Calculated properties

Task: estimate the rev-vdW-DF2 result for AlH(CH3O)* → Al(CH3O)* + H* on D0₂₃-ZrAl3(110), Al-terminated (remark: this method puts whole depositions too far uphill).
Answer: surface reaction energy ΔE, each adsorbate in its own cell 0.42 eV

Task: estimate the r2SCAN result for Co-for-Si substitution at the (113) twin interface in TiSi2 with the C54 structure (one impurity atom per 0.72 nm², a being the shortest cell edge and c the longest) (remark: not checked against measurements; the fracture surfaces are metastable; a lower, rearranged form isn't counted; may depend strongly on the coverage).
Answer: change in ideal work of separation per segregant atom, Rice-Wang thermodynamic model, segregant remaining at its as-fractured site (negative if embrittling) 0.86 eV, solute-induced change in work of separation, without solute migration to a more stable surface site 0.19 J m⁻² and E(solute at its as-cleaved free-surface site) − E(solute substituted in bulk TiSi2) -1.65 eV

Q: What does r2SCAN on HSE06 geometries give for C on O's site next to La on Hf's site in HfO2 (space group Pca21) (charge 0, spin 1/2, on the O site with 4 Hf at a mean 2.18 Å, about C1 symmetry, nucleus: Hf with 6 O at 1.99 to 2.30 Å and 1 C at 2.17 Å, 2.17 Å from the atom with the most spin) (remark: the electron may be partly the host's own)?
A: The net unpaired spin inside the atomic Voronoi polyhedron is 0.021 electrons.

Q: What does HSE06 ΔSCF on r2SCAN+rVV10 geometries give for a Cl atom (in Cl5Si2; bonded to Si; one of 5 alike) of the adsorbed product of the step O-H* + Si2Cl6 → O-Si(SiCl3)Cl2* + HCl (SiCl3 = trichlorosilyl) on Ge(100)-(2×1), with one OH and one H on each dimer, and every OH on the same side of the row (coverage 0.78 per nm²) (remark: not checked against measurements; the product may have lower forms)?
A: The Cl 2p3/2 binding energy shift relative to Cl bonded to Si in gas-phase Si2Cl6 is -1.14 eV.

Task: estimate the transition-state theory on RPBE//r2SCAN+rVV10 result for the reaction NH3(g) + CH3* → NH2* + CH4(g) (exchange with a surface group; the molecule's H atom bonds to the surface group's C atom, and the rest of the molecule stays on the surface) at a surface Ga atom on GaN(10-10), otherwise clean, with a single Sc in the closest top site of the same kind not bonded to the site (adjacent N-H group, surface supercell of 1.32 nm²) (remark: not checked against measurements; the barrier may be largely the molecule's release from another site).
Answer: log10 r (r in s⁻¹ per free site), from the gas phase at 1 Torr and 700 °C -2.3, log10 r (r in s⁻¹ per free site), from the gas phase at 1 Torr and 900 °C -1.6, log10 r (r in s⁻¹ per free site), from the gas phase at 1 Torr and 1100 °C -1.1, log10(k/s⁻¹) from the adsorbed state at 700 °C 4.6, log10(k/s⁻¹) from the adsorbed state at 900 °C 6.0 and log10(k/s⁻¹) from the adsorbed state at 1100 °C 7.0

Task: estimate the rev-vdW-DF2 result for O on B's site beside O on N's site in free-standing monolayer h-BN (remark: the same atoms are lower as another defect; such values missed their lab check).
Answer: ε(+/0) − Ev -0.48 eV, vacuum-aligned ε(+1/0) -6.45 eV, acceptor ionization energy (0/−) 3.83 eV and vacuum-aligned ε(0/-1) -2.14 eV

Q: What does DD-PBE0 on HSE06 geometries give for Rh incorporated on the Zn sublattice (RhZn) in B4 ZnO (charge +1, spin 1, about C3v symmetry, nucleus: Rh with 5 O at 2.04 to 2.08 Å, part of the defect and with the most spin)?
A: The net unpaired spin inside the atomic Voronoi polyhedron is 1.444 electrons.

Q: What does optB88-vdW on rev-vdW-DF2 geometries give for an ordered monolayer of the amine C10H6F17N (R-NH2 → RNH2*, R = 1H,1H,2H,2H-perfluorodecyl) on clean (110) facet of NiAl (Γ = 3.46 molecules nm⁻², 2/cell) (remark: this kind of calculation missed its lab check; such changes were mostly too negative; noisy by about 0.05 eV)?
A: The WF shift vs. uncoated substrate is -1.46 eV.

Task: estimate the PBEsol result for the band of the bend of OH bonded to two La (mixed with the bend of OH bonded to three La; the 3rd highest in wavenumber of 3 such; one mode per cell) at the reacting site before the step O-H* + HfCl4 → O-HfCl3* + HCl on hydroxylated hexagonal La2O3(0001) surface with 10.0 OH/nm² (simulation cell of 1.2 nm²) (remark: not checked against measurements; one of several forms of this termination).
Answer: infrared band strength per cell for out-of-plane polarisation 19 km/mol

Task: estimate the PBEsol on HSE06 geometries result for the Ga–Zn complex (GaAl–ZnAl) in 2H-AlN (charge +1, spin 1, about Cs symmetry, nucleus: N with 3 Al at 1.87 to 1.91 Å and 1 Zn at 1.93 Å, 3.27 Å from the atom with the most spin, mean of 2 alike).
Answer: a_iso(¹⁴N) 1.29 MHz, axial part b of the ¹⁴N hyperfine interaction (A∥ = a_iso + 2b) 2.61 MHz, quadrupolar coupling constant CQ for nitrogen-14 1.26 MHz and net unpaired spin inside the atomic Voronoi polyhedron 0.153 electrons

Task: estimate the LAK ΔSCF on r2SCAN geometries result for an O atom (neighbours In at 2.04 Å (which has 5 O), In at 2.10 Å (5 O), In at 2.20 Å (5 O); 2.56 Å from the defect) at an O vacancy holding one H (charge +1; as H on metal; the missing O was bonded to 3 In and 1 Zn; nearest metals In at 2.3 Å, In at 2.4 Å, In at 2.4 Å, Zn at 2.7 Å and In at 2.9 Å) in amorphous In-Zn mixed oxide with a molar In-to-Zn ratio of 2:1 (remark: not checked against measurements; a learned potential made the glass; the structure isn't a minimum in HSE06; includes a lasting rearrangement of the glass; without the cell's charged background, about 0.2 eV higher per unit of positive charge).
Answer: EB(O 1s) − ⟨EB(O 1s, defect-free film)⟩ -0.32 eV

Q: What does harmonic transition-state theory on optB88-vdW//rev-vdW-DF2 give for conversion of adsorbed Mo((CH3)3CN)2(N(CH3)2)2 into Mo((CH3)3CN)2(CH3NCH2)(N(CH3)2) and an H atom, both adsorbed, on molybdenum (110) precovered by 14.3 Si atoms per square nanometre (A = 1.75 nm²) (remark: the same calculation in rev-vdW-DF2 missed its lab check on clean surfaces' barriers; an adsorbed state may be short-lived)?
A: The log10 k_fwd (s⁻¹) at 200 °C is -4.5, the log10 k_fwd (s⁻¹) at 300 °C is -1.4 and the log10 k_fwd (s⁻¹) at 400 °C is 0.8.

Q: What does PBEsol with a finer k-mesh on r2SCAN+rVV10 geometries give for a shorted capacitor of tetragonal (P4mm) BaTiO3 (001) between Pt(001) electrodes (25 cation planes thick, ending in BaO, fcc Pt strained to fit the film, abrupt single-domain model) (remark: the same calculation in HSE06 missed its lab check)?
A: The electron barrier height for polarization directed away from the interface is 0.46 eV, the n-type SBH (polarization into the interface) is 0.94 eV, the hole barrier height for polarization directed away from the interface is 1.37 eV and the depth of the valence-band maximum below the electrode Fermi level (P toward the interface) is 0.89 eV.

Task: estimate the HSE06-D3(BJ)//r2SCAN+rVV10 with a CCSD(T) cluster correction result for the etch step (*O)3SiF + HF(g) + HF(g) → (*O)2SiF2 + *OH + HF(g) (HF breaking the Si-O back bond, with a second HF as the proton's relay) on low quartz SiO2(10-10) with 7.6 vicinal silanols per square nanometre (in-plane cell area of 1.31 nm²) (remark: r2SCAN+rVV10 missed its lab check on barriers; a lower path may exist; the reference surface relaxed to a lower form).
Answer: energy barrier from the adsorbed reactants to the transition state 2.59 eV, ETS (relative to separated reactants) 1.39 eV and reverse barrier height measured from the adsorbed product state 1.40 eV

Task: estimate the PBE0-D3(BJ) result for the gas-phase reaction Ti(OMe)3(SMe) → Ti(OMe)3 + SMe (remark: not checked against measurements).
Answer: reaction entropy at a temperature of 298 K and a pressure of 1 bar 172 J/(mol K)

Q: What does BEEF-vdW on rescaled rev-vdW-DF2 geometries give for one Ti_N substitutional defect at 2.1 Å depth under the TiN(100) surface (off-site relaxation of Ti) (remark: the same calculation in rev-vdW-DF2 missed its lab check on pure metals; metastable, as a structure with a displaced host atom lies over 1 eV lower)?
A: The E_sub(Ti_N), references solid Ti and gaseous NH3 − 3/2 H2 is 8.71 eV.

Q: What does r2SCAN give for an In atom (bonded to 6 O; 2.84 Å from the defect) at two interstitial H from a split H2 (charge 0; as one H on metal and a hydroxyl; the metals nearest to either H are In at 1.7 Å, In at 2.7 Å, In at 2.8 Å, In at 2.9 Å and In at 3.2 Å) in amorphous In2O3 (remark: such values missed their lab check, which had only other elements; a learned potential made the glass; includes a lasting rearrangement of the glass)?
A: The ¹¹⁵In NMR quadrupolar coupling parameter C_Q is -284 MHz and the EFG asymmetry parameter η is 0.38.

Q: What does r2SCAN molecular dynamics give for a recoiling O atom in InGaZnO4 (layered, Ga/Zn-ordered structure, axes b < a < c, bonded to 3 In and 1 Zn, 182-atom cell at 0 K, kicked about 3° off [001], 60° from pointing at a bonded neighbour, on a line that passes 1.7 Å from the Zn atom 4.1 Å ahead) (remark: this method missed its lab check in oxides; may be off, as a trajectory didn't conserve energy well; from the kinematics of one head-on collision with a free atom)?
A: The kinematic threshold energy Eth of incident H ions for any lasting lattice damage is 61.4 eV, the kinematic threshold energy Eth of incident He ions for any lasting lattice damage is 21.4 eV, the kinematic threshold energy Eth of incident B ions for any lasting lattice damage is 14.2 eV, the kinematic threshold energy Eth of incident F ions for any lasting lattice damage is 13.8 eV, the kinematic threshold energy Eth of incident Ar ions for any lasting lattice damage is 16.8 eV and the kinematic threshold energy Eth of incident As ions for any lasting lattice damage is 23.6 eV.

Task: estimate the ωB97M-V/C-PCM//B3LYP-D4 result for HF2⁻ cleavage of Si-C in SiF3-C2H5(aq), a cluster model of a low-κ film as made or after plasma (explicit solvation by 3 further H2O, 1 mol dm⁻³ etchant, by an associative mechanism) (remark: this method missed its lab check).
Answer: Gibbs free energy of the product complex relative to the separated reactants at 25 °C -100.6 kJ/mol

Task: estimate the r2SCAN + Landauer transport result for W substituting for Ni at the (011) twin boundary in MnP-type NiSi (1.51 solute atoms per nm²) (remark: this method missed its lab check on pure metals' clean boundaries; may not be converged).
Answer: additional specific resistance due to the solute 0.14 fΩ m², specific resistance 1.98 fΩ m², mean electron reflectivity 52.7 % and area-normalized Landauer conductance 0.2666 ×10¹⁵ S/m²

Q: What does HSE06 give for the S–vacancy complex (SO–VGa) in monoclinic Ga2O3 (4 O around the Ga site (mean 1.84 Å) and 3 Ga around the O site (mean 1.91 Å), M = 0 μ_B for charge -1, 1 μ_B for charge -2, charge -1 in its metastable form) (remark: the same atoms are lower as another defect; a lower electronic state was found; one charge is never the lowest (negative U); from an extrapolated curve; such values missed their lab check)?
A: The E(q = -2, Req of q = -1) − E(q = -2, Req of q = -2) is 3.12 eV.

Q: What does TASK give for N substituting for O near the a-Al2O3/a-InGaZnO4 interface (mixed Ga/In/Zn coordination (2/1/1), 6.6 Å inside a-InGaZnO4 from interface 2) (remark: one site in one model; a metastable level in HSE06; includes a wider rearrangement of the stack; not converged with the cell's size; an unsure charge correction; its depth differs with its charge; the same calculation in HSE06 missed its lab check)?
A: The +3/+2 trap level above the valence band edge of amorphous InGaZnO4 is 1.42 eV and the +2/+1 trap level above the valence band edge of amorphous InGaZnO4 is 1.38 eV.

Q: What does RPBE//rev-vdW-DF2 give for MoO2Br2* dissociation into MoO2Br* and Br* on the Si-terminated (112) surface of tetragonal MoSi2 with 7.3 preadsorbed H atoms per nm² (A = 1.24 nm²) (remark: the saddle has no imaginary mode on a rigid slab; the surface itself rearranges; the layer rearranges into a higher form than its reference, and a lower one may exist)?
A: The ETS relative to the gas-phase reactant is -0.06 eV and the ΔΔE_TS (covered − clean, each vs. gas phase) is 1.26 eV.

Q: What does r2SCAN molecular dynamics give for one impact of a neutral 15 eV Ar atom on bare (100) face of Si0.5Ge0.5 reconstructed into a p(2×2) pattern of tilted dimers (incident along the normal, aimed at a point 0.1 Å from the highest atom, which is Ge, on a line that passes 0.09 Å from Ge at the top and 1.84 Å from Ge 1.7 Å below the top, slab at 0 K, depths below the host's highest atom, negative above it) (remark: one trajectory, not a mean)?
A: The slab kinetic energy at 1.3 fs is 0.00 eV, the slab kinetic energy at 8.9 fs is 0.00 eV, the slab kinetic energy at 16.7 fs is 0.01 eV, the slab kinetic energy at 24.8 fs is 0.17 eV, the slab kinetic energy at 32.9 fs is 3.13 eV and the slab kinetic energy at 46.9 fs is 12.09 eV.

Task: estimate the r2SCAN result for S at the Mo(110)/TaN(0001) coincidence interface with Ta-terminated WC-type TaN (A = 1.05 nm² per solute, coincidence lattice of 15:14 surface meshes, azimuthal rotation 0.4°, TaN strained by 1.4% and -0.7%) (remark: this method missed its lab check; an idealized interface, with no sites tried inside the TaN; the host has moments that may be an artifact).
Answer: solute-induced change in the work of separation per solute atom in the Rice-Wang model, solute on the TaN side after fracture (negative = embrittling) -4.68 eV and change in ideal work of separation per unit area on solute segregation, solute remaining on the TaN surface -0.71 J m⁻²

Task: estimate the LAK ΔSCF on r2SCAN geometries result for an O atom (neighbours Zn at 1.94 Å (which has 4 O), In at 2.14 Å (5 O), In at 2.18 Å (6 O), In at 2.32 Å (4 O); 3.45 Å from the defect) at an O vacancy holding one H (charge -1; as H on metal; the missing O was bonded to 2 In and 2 Zn; nearest metals Zn at 1.5 Å, In at 1.7 Å, Zn at 2.1 Å, In at 2.5 Å and In at 3.5 Å) in In-Ga-Zn oxide (amorphous, 2:1:3 metal atomic ratio) (remark: not checked against measurements; a learned potential made the glass; it may ionize in a larger cell; metals trap two of the electrons, and in HSE06 such forms are almost never as stable as charge +1; without the cell's charged background, about 0.2 eV higher per unit of positive charge).
Answer: EB(O 1s) − ⟨EB(O 1s, defect-free film)⟩ -0.01 eV

Q: What does optB86b-vdW on r2SCAN geometries give for Pd on C's site in Ti2CN (space group I41/amd) (an ordered alloy) (remark: not checked against measurements)?
A: The Pd impurity formation energy, referenced to bulk Pd and diamond is 4.62 eV.

Task: estimate the r2SCAN+rVV10 result for one triplet O2 molecule in a-Ta2O5 (at rest in the lowest-energy site of one cell, centered 3.24 Å from the nearest atom of the pristine glass, shortest O–O contact 2.95 Å) (remark: a learned potential made the glass; the search can miss sites where the gas takes an electron or reacts).
Answer: net Bader charge on the molecule -0.02 e, ratio of the molecule's spin magnetic moment to its gas-phase value 0.99, guest molecule bond length 1.225 Å, maximum host-atom displacement 0.03 Å and distortion energy of the glass matrix 0.00 eV

Q: What does PW6B95-D3(BJ)//ωB97X-D3(BJ) give for the homogeneous gas-phase protolytic reaction between GeH4 and H2O2 producing GeH3OOH and H2 (remark: the same calculation in ωB97M-V missed its lab check on activation energies)?
A: The enthalpy of the singlet transition state relative to the separated reactants at 298 K is 172.7 kJ/mol.

Task: estimate the ωB97X-D3(BJ) result for the reactant complex of the gas-phase protolysis GeCl2(OH)2 + H2O → GeCl(OH)3 + HCl (singlet).
Answer: distance between the H and Cl atoms that become bonded in the reaction 4.39 Å and Mayer bond index of the H-Cl bond that the reaction creates 0.00

Q: What does optB88-vdW//rev-vdW-DF2 give for SiCl4 adsorbed on Si-terminated Mo3Si(110) precovered with 3.7 PF3 per nm² (1.35 nm² cell) (remark: the same calculation in rev-vdW-DF2 missed its lab check on clean surfaces)?
A: The binding energy to the surface (negative if bound) is -0.71 eV and the change in adsorption energy relative to the clean surface (positive = weaker binding) is -0.17 eV.

Task: estimate the rev-vdW-DF2 result for the band of the N-H stretch of hydrogen-bonded NH2 bonded to Hf and Si (the higher in wavenumber of 2 such; one mode per cell) at the reacting site before the step N-H* + N-Hf(NH2)3* → (N)2Hf(NH2)2* + NH3 (earlier: HfCl4 binds at N-H and loses Cl as HCl, then NH3 replaces the grafted group's Cl with NH2, releasing HCl (three times)) on (0001) surface of β-Si3N4 bearing 6.0 NH2 and 6.0 NH per square nanometer (simulation cell of 1.5 nm²) (remark: such values missed their lab check in r2SCAN+rVV10).
Answer: band position (harmonic approximation) 3239 1/cm